Calculated properties

Q: What does HISS give for N at an O vacancy near the interface of La-doped HfO2/SiO2 on Si(001) (interface 2, first SiO2/HfO2 contact, 0.2 Å inside a-HfO2) (remark: one site in one model; one charge is only metastable; the same calculation in HSE06 missed its lab check)?
A: The thermodynamic transition level ε(+1/0) relative to the Si valence band maximum is -1.66 eV.

Q: What does HISS give for an O DB with two Hf back bonds near the amorphous HfO2/monolayer WS2 interface (depth in a-HfO2 = 1.2 Å, relative to interface 2) (remark: one site in one model; the defect moves or rebonds away from this site; the same calculation in HSE06 missed its lab check)?
A: The (+1/-1) charge transition level above the VBM of monolayer WS2 is 0.20 eV.

Task: estimate the transition-state theory on RPBE with PBEsol's prefactor result for a single Co adatom at a close-packed step of Nb(110) (remark: the same calculation in r2SCAN+rVV10 missed its lab check on barriers; functionals disagree on its spin; the slab's magnetism may be an artefact).
Answer: jump rate per path over the step edge to the lower terrace at 25 °C 2.5e-06 s⁻¹, jump rate per path over the step edge to the lower terrace at 100 °C 0.010 s⁻¹, jump rate per path over the step edge to the lower terrace at 250 °C 130 s⁻¹ and jump rate per path over the step edge to the lower terrace at 400 °C 25000 s⁻¹

Q: What does RPBE on r²SCAN geometries give for one impact of a neutral 25 eV Ar atom on hydroxylated monoclinic HfO2(-111), with 2.3 terminal OH and 2.3 bridging OH per nm², after 4.6 exchanges per nm² of OH for F (incident along the normal, on a line that passes 1.81 Å from O 0.2 Å below the top and 0.91 Å from O 1.0 Å below the top, slab at 0 K) (remark: not checked against measurements; one trajectory, not a mean; too near zero to tell its sign)?
A: The reaction energy for initial slab + free projectile → relaxed slab + outgoing species at rest is 0.00 eV.

Q: What does DFT (r2SCAN) give for a Zn atom (bonded to 4 O; 3.52 Å from the defect) at an O vacancy (charge +2; the missing O was bonded to 1 In and 3 Zn; nearest metals Zn at 2.1 Å, Zn at 2.1 Å, In at 2.5 Å, Zn at 2.8 Å and In at 3.3 Å) in amorphous indium zinc oxide with an atomic In:Zn ratio of 1:3 (remark: such values missed their lab check; a learned potential made the glass)?
A: The ⁶⁷Zn C_Q is -16.8 MHz and the EFG tensor asymmetry is 0.15.

Task: estimate the DFT (r2SCAN) result for a Ta–N defect pair (TaZr–NO) in m-ZrO2 (minimum-energy configuration at every charge state) (remark: the pair may not be bound; not checked against measurements).
Answer: V_rel (q = +3, E_F = VBM) -0.8 Å3 and trace of the relaxation volume tensor for q = +3, E_F at the CBM -0.5 Å3

Q: What does DFT (PBEsol) give for randomly placed Si atoms on Al sites in NiAl in Pm-3m (25.0 per 100 lattice sites, or 50% of the Al sites)?
A: The atomic RMSD from ideal lattice sites is 0.11 Å and the largest eigenvalue of the strain tensor relative to the volume-matched perfect crystal, in any cell, accurate to within 2 points is 0.6 %.

Task: estimate the hybrid DFT (HSE06) result for Re on the In site (ReIn) in ZB InP (spin state with total moment 2 μB for defect charge +2 and 1 μB for defect charge +1) (remark: such barriers missed their lab check, and real ones can be far lower).
Answer: Marcus barrier for conduction-band electron capture by the +2 charge state 2.40 eV, ΔE_b for hole capture, q = +1 (classical, from potential energy curves along the configuration coordinate) 0.03 eV and Marcus barrier for valence-band hole capture by the +1 charge state 0.02 eV